Task: estimate the r²SCAN ΔSCF result for F on O's site next to interstitial F in bixbyite In2O3 (space group Ia-3) (charge 0, atom: In with 5 O at 2.14 to 2.25 Å and 2 F at 2.17 to 2.20 Å, 2.2 Å from the defect) (remark: such values missed their lab check, which had only other elements).
Answer: In 3d binding energy shift with respect to the corresponding site in the pristine bulk 0.14 eV, In 3d XPS chemical shift vs. the mean of all indium sites in the defect-free crystal 0.15 eV, initial-state component of the indium 3d XPS chemical shift, referenced to the same crystallographic site in the defect-free host 0.04 eV and final-state relaxation contribution to the In 3d BE shift from the perfect-lattice value at the same site 0.10 eV

Q: What does transition-state theory on optB88-vdW//r²SCAN+rVV10 give for the reaction MoCl5 → MoCl5* (between the inhibitors) at a full inhibitor layer of methanethiol (bound by MeSH → CH3S* + ½ H2; 6.2 per nm²) on clean TiN(100) surface (1.78 nm² supercell, gas pressure 10 Pa) (remark: not checked against measurements; from a constrained structure, not a true saddle; its electronic state is in doubt; the adsorbed precursor is ionized, so this holds only at about one per cell; the top may be a constrained point on the way into the layer; with estimated vibrations)?
A: The log10 of the forward rate constant from the adsorbed state (s⁻¹) at 400 °C is 9.4.

Q: What does transition-state theory on rev-vdW-DF2//r²SCAN+rVV10 give for the reaction SiMe3(NMe2) → C5H14NSi* + H* (by C-H scission; SiMe3(NMe2) = (dimethylamino)trimethylsilane) on Ru (101̄0), bare (0.92 nm² supercell, gas pressure 10 Pa) (remark: this method missed its lab check on sticking probabilities; assumes that the H is carried off; its electronic state is in doubt; r2SCAN+rVV10's magnetism here may be an artefact)?
A: The log₁₀ of the net reaction rate per surface site (s⁻¹) at 150 °C, side reactions ignored is 4.4, the log₁₀ of the net reaction rate per surface site (s⁻¹) at 250 °C, side reactions ignored is 4.3, the log₁₀ of the net reaction rate per surface site (s⁻¹) at 350 °C, side reactions ignored is 4.3 and the log₁₀ of the net reaction rate per surface site (s⁻¹) at 450 °C, side reactions ignored is 4.3.

Q: What does HSE06 give for tetragonal P42/nmc HfO₂ with Al and Ta substituting 3.12% and 3.12% of the cations, respectively (fully relaxed, single Hf₃₀AlTaO₆₄ SQS) (remark: not checked against measurements; the tetragonal cell is distorted, and is tetragonal only on average)?
A: The calculated energy gap (counting any defect levels) is 5.71 eV.

Q: What does r²SCAN+rVV10 give for one NH3 molecule in hydrogenated a-SiCN containing 21 atom % H (Si₄₆N₃₂C₂₆H₂₈ supercell) (solute at rest in its lowest-energy site in one amorphous cell, centred 1.57 Å from the nearest atom of the solute-free host, minimum solute–host separation r(H–H) = 1.62 Å) (remark: the glass is a bond-switching model; bonds of the glass change; for the intact gas, which may also react with the glass)?
A: The QTAIM charge of the molecule is -0.14 e, the bond length (maximum over the molecule's bonds) is 1.082 Å, the maximum host-atom displacement is 0.91 Å and the E_strain (glass) is 1.30 eV.

Q: What does r2SCAN give for an extra Cu atom in amorphous Cu50Ta50 (relaxed from the largest voids, mean over sites) (remark: a learned potential made the glass)?
A: The Bader charge of Cu at rest is -0.44 e, the V_B(Cu), relaxed site is 12.9 Å^3, the m_Cu at the local minimum is 0.0 μ_B and the d_min(Cu–X) at rest, X = any neighbouring atom is 2.29 Å.

Q: What does HISS give for interstitial H in amorphous In-Ga-Zn oxide (In:Ga:Zn = 5:1:6) (162-atom sample no. 3, Fermi level at the conduction band minimum, against ½H2) (remark: a learned potential made the glass; not checked against measurements)?
A: The lowest defect formation energy over all sites, charge state +1 is -1.01 eV and the E_form at the most stable site (q = -1, hydride only for q = -1) is 0.60 eV.

Q: What does r2SCAN give for an O atom (bonded to 3 In and 1 Zn; 2.35 Å from the defect) at interstitial H (charge -1; as a hydroxyl; nearest metals In at 2.6 Å, In at 2.6 Å, In at 2.7 Å, Ga at 2.8 Å and In at 2.8 Å) in amorphous indium gallium zinc oxide with an atomic ratio of In:Ga:Zn = 2:2:1 (remark: such values missed their lab check; a learned potential made the glass; it may ionize in a larger cell; metals trap two of the electrons, and in HSE06 such forms are almost never as stable as charge +1)?
A: The ¹⁷O C_Q is -2.40 MHz and the asymmetry η_Q of the quadrupole coupling tensor is 0.72.

Q: What does HISS give for substitutional N at the O site in a-InGaZnO with In:Ga:Zn = 1:4:1 (average over sites) (remark: a learned potential made the glass; not checked against measurements, and a related check on crystals missed)?
A: The reaction energy for filling the oxygen vacancy with ½N₂ (charge state 0 → -1, Fermi level at the CBM, negative if favorable) is -0.87 eV and the reaction energy for filling the oxygen vacancy with ½N₂ (charge state +2 → -1, Fermi level at the CBM, negative if favorable) is -2.07 eV.

Task: estimate the LAK ΔSCF on r²SCAN geometries result for amorphous indium gallium zinc oxide with an atomic ratio of In:Ga:Zn = 2:1:1 (undefected host, quenched structure no. 6) (remark: such values missed their lab check; a learned potential made the glass).
Answer: shift in the average binding-energy separation (O 1s minus In 3d) with respect to crystalline In₂O₃ 0.11 eV, offset of the mean oxygen 1s minus gallium 2p binding-energy difference from the crystalline beta-Ga₂O₃ value -0.34 eV and shift in the average binding-energy separation (O 1s minus Zn 2p) with respect to crystalline ZnO -0.48 eV

Q: What does r2SCAN give for wurtzite AlN alloyed with Sc at 16.7% of the cation sites ((0001) growth plane, +3% biaxial strain, disorder represented by a single quasi-random Al₄₀Sc₈N₄₈ supercell) (remark: the same calculation in r2SCAN+rVV10 missed its lab check)?
A: The squared thickness-mode coupling factor k_t² is 25.1 %.

Q: What does r2SCAN give for a Ga atom (bonded to 4 O; to 5 O without the defect; 2.44 Å from the defect) at an O vacancy (charge +2; the missing O was bonded to 1 In and 2 Ga; nearest metals Ga at 2.4 Å, Zn at 2.7 Å, Ga at 2.7 Å, In at 2.8 Å and Zn at 2.8 Å) in amorphous phase of InGaZnO₄ (3 K/ps quench) (remark: not checked against measurements; a learned potential made the glass; without the cell's charged background, about 0.2 eV higher per unit of positive charge; with the core hole its sign may differ)?
A: The initial-state gallium 1s core-electron binding energy minus its mean value in the film without defects is 0.47 eV and the initial-state chemical shift of the Ga 1s XPS binding energy from the same atom's defect-free value is 0.22 eV.

Q: What does r²SCAN+rVV10 give for anatase-phase TiO₂ with 2 Dy substituted for Ti and 1 O atom removed in a cell of 16 formula units (lowest in energy of the arrangements tried, cell shape and volume relaxed, space group P1) (remark: not checked against measurements; the anatase cell is probably only metastable; 4f levels left out)?
A: The fractional contribution of oxygen to the valence band edge is 0.95 and the relative contribution of Ti orbitals to the CB edge is 0.96.

Q: What does r2SCAN give for an O atom (bonded to 3 Ti at 2.03 to 2.64 Å and 2 Hf at 2.14 to 2.27 Å; 2.3 Å from the defect's centre; 1.5 Å into the orthorhombic Hf0.5Zr0.5O2 from the electrode's outer plane that the polarization points towards) at F on O's site (2.0 Å into the orthorhombic Hf0.5Zr0.5O2 from the electrode's outer plane that the polarization points towards) in a stack of TiN(111)–orthorhombic Hf₀.₅Zr₀.₅O₂–TiN(111) sandwich structure with its oxygen content raised by 5.6 atoms/nm² (remark: one small model of the interface; the oxide has a head-to-head domain wall)?
A: The ground-state net Bader charge on the oxygen atom is -1.40 e and the on-site electron population difference, core-hole state minus ground state, in bands within ~1 eV of E_F is -0.01.

Task: estimate the rev-vdW-DF2 result for C/NiSi(111) (Ni/Si termination, Si precoverage 13.0 nm⁻²) (A = 1.16 nm²) (remark: the surface itself rearranges).
Answer: net atoms-in-molecules (AIM) charge of the adsorbate -2.58 e, change in surface work function after adsorption 0.18 eV and largest harmonic frequency of the adsorbed species 757 1/cm

Task: estimate the optB88-vdW//rev-vdW-DF2 result for cyclo[C(CHCH₂)CHCHCHCH]_ad + O_ad → cyclo[C(CHCH)CHCHCHCH]_ad + OH_ad on the (111) surface of Ir (remark: not checked against measurements).
Answer: ΔE_r (each adsorbed species calculated separately) 0.40 eV